First-principles data

Crystal, Space group, System, Theory, Remark, Substitution energy [eV]
Cs3ZnH5, "I4/mcm, #140", "Zn-site Hg (HgZn), substitution level 1/4", r2SCAN meta-GGA, -, 0.89
FeCl3, "P1, #1", "Fe-site Zn (ZnFe) (site 1 of 2), substitution level 1/8", SevenNet-l3i5+D3(BJ) (machine-learned potential), doubtful: it relaxed to a cell whose proportions differ from the given one's by over 8%, -0.11
CaGeO3 perovskite, Pnma, "P substituting for O (4-fold site), 1 in 24", WC, doubtful: it includes the strain energy of another functional's geometry, 7.18
InGa5N5Sb, "P3m1, #156", "N-site As (AsN) (site 3 of 5), substitution level 1/15", SOGGA, doubtful: it includes the strain energy of another functional's geometry, 1.10
WCrO4, Cmmm, "Mo substituting for W, 1 in 4", r2SCAN meta-GGA, "not the ground state; doubtful: the cells may differ in a second way, such as a distortion that only some of them made, so their differences needn't come from the stated change", 0.04
Hf2TiPd4As4, P1, "Zr substituting for Hf (15-fold site), 1 in 6", r2SCAN meta-GGA, -, -0.33
ferroelectric LiTaO3, -, "Li-site As (AsLi), substitution level 1/8", DFT (PBEsol), -, 5.86
tetragonal perovskite SrHfO3, -, "Hf-site Cu (CuHf), substitution level 1/6", r²SCAN+rVV10, doubtful: it includes the strain energy of another functional's geometry, 11.31